At the r2SCAN level, InNb3O8 in P21/m shows a calculated E_gap of 1.4 eV.

At the r2SCAN level, LiSb(PO₄)₂(001) in C2/m shows an ionization energy of 7.9 eV.

At the RPA, on RPBE's structures level, Rh₂TiIn(001) in C2/m (sites: 2) shows a RPA adsorption energy of CO of -1.06 eV.

At the RPBE level, Ti₄Au₂SiN₂(0001) in P6₃/mmc (slab: large) shows an O adsorption energy (RPBE) of 2.34 eV.

According to r2SCAN, YZr₂Mo₄Ge₂Si₂ in Immm has a cell volume per atom of 18 Å³ per atom.

According to HSE06, Li₅CuS₃ in Imm2 has a formation energy per atom of -1.3 eV/atom.

According to r2SCAN, Cu₂ZnAl₃PS₅ in P4̄ has a cell volume per atom of 19 Å³ per atom.

At the r2SCAN+rVV10 level, Ir4As3Se5 in R3 shows a crystal density of 10.84 g/cc, an E_coh of 4.96 eV/atom and an electronic density of states at the Fermi level N(EF) of 0.193 per eV per atom.

At the r2SCAN level, La₂Y₃Ge₃ in P6₃/mcm shows a cell volume per atom of 28 Å³ per atom.

At the r2SCAN+rVV10 level, MgIn2SeS3 in C2/m shows a formation energy per atom of -1.0 eV/atom.

At the r2SCAN+rVV10 level, Al₂VS₄ in Pnma shows a bulk elastic modulus of 82 GPa.

According to r2SCAN, Cs₃KLi₂(PO₄)₂ in P1 has a cell volume per atom of 16 Å³ per atom.